Calculated properties

hybrid DFT (HSE06) gives the As_O defect (next to 1 O) in LuO2 in C2/m (1 in every 16 substituted) a calculated max. energy gap near E_F of 2.158 eV, a calculated energy gap between occupied and unoccupied states of 1.304 eV, a total spin magnetic moment of the cell of 1 μ_B and a max. atomic spin moment m_s of 0.156 μ_B.
r2SCAN+rVV10 predicts that the Au_In defect in phi-AgIn2 (1 in every 16 substituted) has a density of states N(E) averaged over approximately E_F ± 0.4 eV of 0.354 states/eV per atom.
hybrid DFT (HSE06) predicts that the Cs_K defect in RbK2I3 in Immm (1 in every 10 substituted) has a ΔE_sub of -0.07 eV.
r2SCAN+rVV10 predicts that a (11-20) slab of TaFeB4 in P6/mmm (6.2 Å thin film) (remark: doubtful: it includes the strain energy of another functional's geometry) has a specific surface energy of 2.76 J/m2.
BEEF-vdW gives the (100) surface of Sr2Ca2Bi2S in I4/mmm (5.2 Å film) (remark: doubtful: it includes the strain energy of another functional's geometry) a specific surface energy of 0.47 J/m2.
DFT (PBEsol) gives the neutral V_Rb defect in RbAlC2O6 in R-3 (40-atom simulation cell, with respect to the elemental phases) an E_f of 5.10 eV.
GW (G0W0@HSE06) gives Y4Cu4O4Se3S in I4mm a calculated band gap E_g of 2.44 eV.
DFT (r2SCAN) gives a (110) slab of Ba2SrMg in P4mm (9.0 Å thin film) a calculated band gap E_g of 0.00 eV.
DFT (r2SCAN) predicts that a (100) slab of Mg2AgAlSe4 in I-42m (5.9 Å thin film) has an electron affinity χ of 4.28 eV.
hybrid DFT (HSE06) predicts that a (001) slab of MgNiO3 in Pnma (4.9 Å thin film) has an electron affinity χ of 5.51 eV.
DFT (r2SCAN) gives a (110) slab of PdNi2Zn3 in P4/mmm (5.9 Å thin film) a calculated band gap E_g of 0.00 eV.
HISS gives a (001) slab of La2Rh2Zn in C2/c (11.5 Å thin film) a density of states N(E) averaged over approximately E_F ± 0.2 eV of 0.492 states/eV per atom.